{"compound": "Y8GaAl2", "space_group": "P-1", "system": "neutral Ga interstitial, 33-atom cell", "method": "HSE06 hybrid DFT", "N(E) within ~0.4 eV of EF [states/eV per atom]": 0.706}